crystal	symmetry	case	theory	result
Zr6C5	C2/m	neutral B interstitial, 33-atom cell, C-rich	DFT-r2SCAN	defect formation energy -0.1 eV
SrCaSn$_2$Te$_4$	P2/m	Ge substituting for Sn (GeSn) (site 1 of 2), 1 out of 8	PET-OMat-S (machine-learned potential)	substitution energy 0.7 eV